the gas-phase dissociative electron attachment e⁻ + SeMe(NHtBu) → SeMe + NHtBu⁻ by ωB97M-V//ωB97X-D3(BJ) (remark: not checked against measurements) => thermochemical threshold at 0 K 1.52 eV
Fe_6 cluster on 1L-MoTe2, putative global minimum, unreacted with the surface by DFT (PBEsol) (remark: the same calculation in r2SCAN+rVV10 missed its lab check; an atom lies within the surface; includes the cost of raising sunken adatoms to the surface; a larger cell may hold a lower, longer shape) => energy gain per atom on clustering of isolated adatoms (positive if clustering is favorable) -0.70 eV, energy cost of splitting off one atom as an isolated adatom 0.02 eV
hafnium disulfide [P-3m1], 1T, tension along [10-10], other stresses relaxed by r2SCAN+rVV10 (remark: past the first instability in r2SCAN+rVV10) => gap between the layers (at 15% tensile strain) 2.975 Å, gap between the layers (at 17.5% tensile strain) 2.957 Å, gap between the layers (at 20% tensile strain) 2.942 Å, gap between the layers (at 22.5% tensile strain) 2.931 Å, gap between the layers (at 25% tensile strain) 2.911 Å, gap between the layers (at 27.5% tensile strain) 2.888 Å
INT1 for the aqueous OH⁻ cleavage of Si-Si in Si(SiH3)F2-SiH3 (cluster model of silicon), no further explicit waters, etchant at 1 mol/L, associative path; at this point: adduct by B3LYP-D4/C-PCM => internuclear distance of the scissile Si–Si bond to the leaving group 2.360 Å, d(Si–O) of the new bond 1.695 Å, ∠(new bond, bond to LG) 119 °
Al2O3/As-terminated In0.5Ga0.5As(001), As dangling bond (backed by one As, one Ga and one In) with S in place of the As (charge 0; 1.3 Å into the In0.5Ga0.5As from the interface; nearest its centre are S at 0.0 Å, As at 2.4 Å and Ga at 2.5 Å) in a stack by PBEsol on HSE06 geometries (remark: atoms' shifts narrowly missed their lab check; one small model of the interface; the alloy is an ordered stand-in) => defect-induced initial-state As 3d CLS of a single atom at 4.3 Å from the centre of the defect 0.00 eV, defect-induced initial-state As 3d CLS of a single atom at 4.4 Å from the centre of the defect 0.02 eV
α-cristobalite SiO2(101) with 2.4 OSiMe3 and 2.4 OH per nm², S atom (bonded to O of the surface; accepting 2 H bonds from O) of adsorbed atomic S, coverage 0.61 per nm² by HSE06 ΔSCF on r2SCAN+rVV10 geometries (remark: not checked against measurements; one of several forms of this termination; at best metastable, as a reacted form is lower; less sure, as electrons probably drifted into a level that the hole pulls down) => sulfur 2p3/2 core-electron binding energy shift (ΔCEBE) from S bonded to 2 H in gaseous H2S -2.39 eV
SiH2(NHtBu)2 adsorbed on bare Si0.5Ge0.5(100), with buckled dimers (p(2×2)), coverage 0.41 per nm², reacted: split into SiC4H12N (on Ge and Si) and C4H10N (on Si), 1 Si-N bond opened by RPBE-D3//r2SCAN+rVV10 (remark: the same calculation in r2SCAN+rVV10 missed its lab check; one random arrangement of the alloy; other products may be lower) => ΔE_ads, reactive, from the gas phase (exothermic < 0) -1.99 eV
paraguanajuatite (bismuth selenide), O_Se defect, 6c site, 3-fold coordinated by bismuth, average site–Bi distance 2.85 Å by HSE06 hybrid DFT => shortest O–Bi separation, defect charge 0 2.28 Å, magnitude of the O displacement from its lattice site for defect charge 0 0.93 Å
pristine α-Al2O3(1-102), etch step *Al + *OH + HF(g) → *Al-F + H2O(g) (HF turning OH into H2O; once the site has reacted with 1 HF), 1.22 nm² slab model by r2SCAN+rVV10 (remark: not checked against measurements) => E_ads of the reactant (negative if bound) -1.55 eV, E(separated products) − E(separated reactants) 1.88 eV, energy change on forming the adsorbed products from the separated reactants -0.68 eV
extra nickel atom in porous organosilicate glass (SiCOH) with a 2:3 methyl-to-Si ratio, net charge +1, mean of the cells by r2SCAN meta-GGA (remark: not checked against measurements; the glass is a bond-switching model) => activation barrier for moving 10 Å from the ground-state site 1.03 eV
SiH3N(CH3)2 adsorbed on Ru/Si-terminated CsCl-type RuSi(110) precovered with 6.2 CO per nm², lateral cell area: 0.97 nm² by rev-vdW-DF2 (remark: this method missed its lab check on clean surfaces; the surface itself rearranges; an adsorbed state may be short-lived; it may split as it lands) => shift in adsorption energy vs. the clean surface (positive if weaker) 0.66 eV
gaseous SF3Br, name: bromotrifluorosulfur by G0W0@ωB97X-D3(BJ)//ωB97X-D3(BJ) => E_B of occupied level 1 (numbered from the HOMO, degenerate levels grouped) 11.8 eV, E_B of occupied level 2 (numbered from the HOMO, degenerate levels grouped) 11.9 eV, E_B of occupied level 3 (numbered from the HOMO, degenerate levels grouped) 12.5 eV, E_B of occupied level 4 (numbered from the HOMO, degenerate levels grouped) 14.2 eV, E_B of occupied level 5 (numbered from the HOMO, degenerate levels grouped) 14.8 eV, E_B of occupied level 6 (numbered from the HOMO, degenerate levels grouped) 15.5 eV